DFT results

Ni2SrSb2 (I4/mmm, #139), geometry optimized at the r²SCAN level | PBEsol + Boltzmann transport with a constant mean free path (remark: the same calculation in r2SCAN missed its lab check) | ordinary low-field Hall coefficient RH for B ∥ a at 295 K (negative for electrons) 2.21 ×10⁻¹⁰ m³/C | ordinary Hall coefficient R0 in the low-field limit (T = 295 K, H ∥ c, negative for electrons) 0.022 ×10⁻¹⁰ m³/C | ordinary Hall coefficient R0 in the weak-field limit at 295 K, averaged over directions (negative for electron-like carriers) 1.48 ×10⁻¹⁰ m³/C